First-principles data

r²SCAN run on Ba2AuZn3Sn4 (P-4m2) finished: ρλ along the worst axis = 37.3 ×10⁻¹⁶ Ω m²
r²SCAN run on LaIr2SnAs (P4/nmm, no. 129) finished: shear modulus G = 54.9 GPa, Young modulus = 146 GPa, Poisson ratio (ν) = 0.33, crystallographic density D_x = 11.6 g/cm^3, hydrostatic bulk modulus = 146 GPa, elastic anisotropy index Aᵁ = 0.09
r²SCAN run on Sm3Ga5O12 garnet finished: E_f = -2.79 eV atom⁻¹
r2SCAN+rVV10 run on Sn3SeS2 (C2/c, no. 15) finished: imaginary part of the interband dielectric function at 0.5 eV = 18, imaginary part of the interband dielectric function at 0.75 eV = 15, imaginary part of the interband dielectric function at 1 eV = 17, imaginary part of the interband dielectric function at 1.25 eV = 20, imaginary part of the interband dielectric function at 1.5 eV = 23, imaginary part of the interband dielectric function at 2 eV = 32
r2SCAN+rVV10 run on Ba2Zr6BBr17 (I4/m, no. 87) finished: nearest-neighbour bond length d(Zr–B) = 2.33 Å, nearest-neighbour bond length d(Zr–Br) = 2.68 Å, nearest-neighbour bond length d(Ba–Br) = 3.31 Å
r2SCAN+U+rVV10 run on TlAg2MnCl6 (P1, no. 1) finished: magnetic polarization J = 0.19 T, spin polarisation P(E_F) = 57 %
r²SCAN run on RbNaTiF6 (P312, no. 149) finished: Rb 4p PDOS per atom integrated over occupied states = 6.0, VBM-referenced center of mass of the occupied Rb 4p partial DOS = -6.01 eV, Ti 3d PDOS per atom integrated over occupied states = 1.7, VBM-referenced center of mass of the occupied Ti 3d partial DOS = -2.25 eV, F 2p PDOS per atom integrated over occupied states = 5.6, VBM-referenced center of mass of the occupied F 2p partial DOS = -1.07 eV
r²SCAN run on HeZn6O6 (Pm-3, no. 200) finished: CBM effective mass = 0.32 m₀
GW (G₀W₀@r2SCAN) run on Ca2Ge3O8 (C2/m, no. 12) finished: calculated smallest valence-to-conduction band separation at the same k-point = 6.23 eV, Z(VBM) = 0.79, quasiparticle weight at the conduction band minimum = 0.85, calculated band gap including spin-orbit coupling = 5.89 eV, calculated spin-orbit-corrected direct band-gap energy = 6.23 eV
r²SCAN run on Pb2(BO3)F (P6_3/m, no. 176) finished: m_h (∥ ab) = 22 m₀, hole effective mass along [001] = 1.1 m₀
r²SCAN run on La2RhZn3Ga4 (P-4m2, no. 115) finished: unscreened Drude plasma energy = 4.24 eV, minimum unscreened plasma energy over polarizations = 3.83 eV, lowest plasmon frequency = 13.36 eV, plasmonic figure of merit −ε′/ε″ at 633 nm = 0.37, fraction of incident sunlight absorbed by an opaque specimen = 38 %, luminous transmittance of a 10 nm thick film = 24 %
r2SCAN shifted to the HSE06 gap + spin-orbit coupling run on Ag2PbCdCl6 (R-3, no. 148) finished: direct absorption edge (α = 1 μm⁻¹) = 3.88 eV, calculated absorption edge offset above E_g = 0.15 eV, direct absorption edge (α = 10 μm⁻¹) = 3.97 eV, 589 nm absorption coefficient due to k-conserving transitions = 0.00 per μm, ideal solar cell efficiency for a 0.5 μm thick absorber with direct absorption only = 0.1 %
r²SCAN run on BaLaPd8B2 (P6/mmm, no. 191) finished: L* value = 78, a* = -2, b* value = 3, metric chroma C*_ab = 3
r²SCAN run on Ca2IrAuC (P4/mmm, no. 123) finished: imaginary part of the interband dielectric function at 0.5 eV = 7.9, imaginary part of the interband dielectric function at 0.75 eV = 7.6, imaginary part of the interband dielectric function at 1 eV = 16, imaginary part of the interband dielectric function at 1.25 eV = 19, imaginary part of the interband dielectric function at 1.5 eV = 17, imaginary part of the interband dielectric function at 2 eV = 9.1
r²SCAN run on W2Ir5Pd (Amm2) finished: ω_p = 3.77 eV, RMS Fermi velocity = 3.78 ×10⁵ m/s, ρ·λ = 14.2 ×10⁻¹⁶ Ω m², ω_p,min = 3.57 eV, maximum plasma frequency = 4.04 eV, resistivity–mean free path product along the best axis = 13.0 ×10⁻¹⁶ Ω m²
r²SCAN run on CaCuGe3 (P2/m, no. 10) finished: Cu 3d PDOS per atom integrated over occupied states = 9.7, occupied Cu 3d band centre relative to E_F = -3.88 eV, Ge 4s PDOS per atom integrated over occupied states = 1.5, occupied Ge 4s band centre relative to E_F = -8.78 eV, Ge 4p PDOS per atom integrated over occupied states = 3.1, occupied Ge 4p band centre relative to E_F = -3.34 eV